First-principles data

Q: What does GGA-PBEsol give for Al6 As1 N5 [P31m]?
A: The extinction coefficient at 193 nm is 1.707, the long-wavelength refractive index (mean over directions) is 2.426 and the birefringence (extraordinary less ordinary index) is 0.091.

Task: estimate the PET-MAD-S 1.6 (machine-learned potential) result for Bi1 Cd2 Sb3 Sn2 [C2].
Answer: transverse speed of sound in a polycrystal 1.724 km/s and elastic Debye temperature 174.3 K

Task: estimate the MS-B86bl result for a 2D sheet of F1 Ga1 Se1 [Pnnm] (2 layers).
Answer: electron affinity 4.41 eV

Q: What does r²SCAN give for a (110) slab of In2 Se1 Sn1 [I-42d] (9.0 Å film)?
A: The surface energy is 0.39 J/m2.

Task: estimate the GGA-PBEsol result for Sc substituting for Lu in LuPdSn [P31m] (1 in 9).
Answer: substitution energy 0.12 eV

Q: What does BLYP give for a (100) slab of B1 Co1 La1 N1 [P4/nmm] (16.6 Å film)?
A: The work function is 2.72 eV.

Q: What does r²SCAN+rVV10 give for a (010) slab of Mo3 Nb1 V1 [Cmcm] (15.6 Å film)?
A: The density of states within about 0.2 eV of the Fermi level is 0.742 states/eV per atom.

Q: What does r²SCAN give for a V_P⁰ center in Ba1 P2 S8 Ti1 [P-3] (36-atom cell)?
A: The net spin moment of the cell is 1 μB and the largest spin moment on one atom is 0.228 μB.